Computed values

H4MnSOCl2 (C2)
functional: rev-vdW-DF2
remark: doubtful: the cell and its end members may not have kept one structure
mixing energy relative to H4MnO2Cl2 and H4MnS2Cl2 in the C2/m structure: 15.07 meV/atom